With SOGGA11, we obtain for Pt5Pd2Zn (space group I4/mmm, No. 139) (+1.2% (100) biaxial strain) a density of states N(E) averaged over approximately E_F ± 0.2 eV of 1.015 states/eV per atom.
Calculations on TaPd2Ni (space group I4/mmm, No. 139) with r²SCAN yield a density of states N(E) averaged over approximately E_F ± 0.2 eV of 0.372 states/eV per atom, an average Fermi velocity of 4.855 10⁵ m/s, an isotropic shear modulus μ (Hill approximation) of 97.97 GPa, an aggregate Young's modulus Y (VRH) of 258.0 GPa, an elastic stiffness coefficient c11 of 314.1 GPa and an elastic stiffness coefficient c12 of 212.5 GPa.